Calculated properties

RhSn2 (Cmce), (001)-oriented surface, terminated by 2 Sn, with Sn beneath; r²SCAN; work function 4.46 eV
ScMgGa2 (P4/mmm), (110)-oriented surface, terminated by 2 Ga, with ScMg beneath; r²SCAN; work function 4.40 eV
CeMgPt (P-62m), (10-11) surface, ending in Mg over Ce; r²SCAN; work function 2.90 eV
Y10In3Sn3 (P-62m), (10-11) surface, ending in Y over In, Y, YSn, Y, In, Y, Y and Sn; r²SCAN; work function 3.23 eV